crystal, symmetry, case, method, remark, result, experiment
ordered Cd0.25Hg0.75Se, I-42m, -, DFT (PBEsol), -, c44 22.16 GPa; ν_VRH 0.371; longitudinal wave velocity of the polycrystalline aggregate 3.095 km/s; isotropic aggregate VS 1.400 km/s; Debye temperature from elastic wave velocities 153.3 K, -
strontium stannate (SrSnO3), Cmcm, "(110) surface, 12.2 Å thick", HSE06 hybrid DFT, -, theoretical band-gap energy 3.45 eV, "bulk SrSnO3 (perovskite, Pnma): optical gap = 4.06 eV"
tetragonal antiperovskite Cr3NAs, -, -, r2SCAN+rVV10, -, net magnetic moment μ 0.71 μ_B/atom, -
TiNbCN, P-6m2, "neutral nitrogen-on-carbon antisite defect (N_C) (next to 4 Nb and 1 Ti), 36-atom supercell", r2SCAN+SOC, -, average DOS within approximately ±0.4 eV of the Fermi level 0.475 states/eV per atom, -
InGa4AlSb6, Pm, "neutral indium-on-gallium antisite defect (In_Ga) (site 1 of 4), 24-atom cell, chemical potentials of the pure elements", SCAN, doubtful: it includes the strain energy of another functional's geometry, E_f 0.01 eV, -
Zr3RhGa5, P-62m, "(10-10) surface, 5.7 Å thick", HSE06 hybrid DFT, -, theoretical band-gap energy 0.00 eV, -
TaTi2Sn2Se10, P3m1, "neutral tin vacancy (V_Sn) (site 1 of 2), 45-atom supercell", r2SCAN+D3(BJ), -, mean radial shift ⟨Δr⟩ of the defect's first neighbours (negative if inward) -0.079 angstrom; maximum host-atom displacement 0.156 angstrom, -
Ta2Mo3, R-3m, "(0001) surface, 13.9 Å thick", HSE06 hybrid DFT, -, average DOS within approximately ±0.2 eV of the Fermi level 0.561 states/eV per atom, -
BaRh2Sb, R-3m, "(11-20) surface, 4.5 Å film", r2SCAN+rVV10+SOC, -, surface energy 1.21 J m-2, -
MgMnAu2, -, "(110) thin film, thickness ~9 Å, Cd replacing the outermost Mg atoms", HSE06 hybrid DFT, doubtful, vacuum work function 4.41 eV, -
Zr3Zn4In2, C2/m, "(010) surface, 6.6 Å film", DFT (PBEsol), -, vacuum work function 4.49 eV, -
Fe2Hf3Si4, C2/m, "neutral iron-on-silicon antisite defect (Fe_Si) (next to 1 Fe and 2 Si), 36-atom supercell", DFT (PBEsol), -, average DOS within approximately ±0.4 eV of the Fermi level 0.588 states/eV per atom; degree of spin polarisation around EF 0.44 %; total spin moment ms of the cell 1.605 μ_B; maximum spin magnetic moment on a single atom 1.046 μ_B, -
CaGa4O7, C2/c, "ruthenium substituting for gallium (Ru_Ga) (site 2 of 2), site fraction 1/16", BEEF-vdW, -, total spin moment ms of the cell 1 μ_B, -
In2CuAu3Sn3, P3m1, "(11-20) surface, 4.6 Å thick", r2SCAN meta-GGA, -, vacuum work function 4.38 eV, -
PtPdNi2, R-3m, -, SevenNet-0 (machine-learned potential), without LO-TO splitting, highest phonon wavenumber at q = 0 (without LO–TO splitting) 258 1/cm, -
FrBe2BO3F2, R32, "N substituting for O, 1 in 12", r2SCAN meta-GGA, -, total spin moment ms of the cell 1 μ_B; maximum spin magnetic moment on a single atom 0.494 μ_B, -
TaNbSn, I4mm, "neutral tantalum vacancy (V_Ta), 27-atom supercell", DFT (PBEsol), -, average DOS within approximately ±0.4 eV of the Fermi level 0.614 states/eV per atom, -
MnSbS2Cl, Pnma, "(010) surface, 7.5 Å thick", HSE06 hybrid DFT, not the ground state, surface energy 0.29 J m-2, -
Y5Zn2Bi, I4/mcm, "neutral yttrium vacancy (V_Y) (12-fold site), 32-atom supercell", r2SCAN meta-GGA, -, average DOS within approximately ±0.4 eV of the Fermi level 0.788 states/eV per atom, -
In4GaAs5, I-4m2, -, MACE-MPA-0 (machine-learned potential), -, ΔEf -0.26 eV atom⁻¹, -
Ca2ZnNAs, P4/mmm, -, r2SCAN+SOC, -, average DOS within approximately ±0.4 eV of the Fermi level 0.090 states/eV per atom, -
BaFe2B2O7, R32, "sulfur substituting for oxygen (S_O) (2-fold site), site fraction 1/28", DFT (PBEsol), not the ground state, total spin moment ms of the cell 40 μ_B; maximum spin magnetic moment on a single atom 3.704 μ_B, -
ordered Cs1.5Rb0.5Li2SiO4, P1, -, MS-PBEl, doubtful: it includes the strain energy of another functional's geometry, ΔEf -2.15 eV atom⁻¹, -
Ta3Cd2, I4/mmm, -, r2SCAN meta-GGA, -, lattice parameter a 3.391 angstrom; cell parameter along the c axis 16.70 angstrom; D_calc 13.27 g/cm^3; mean nearest-neighbor separation 2.855 angstrom; mean nearest-neighbour (NN) distance of tantalum for a coordination number of 8 2.858 angstrom, -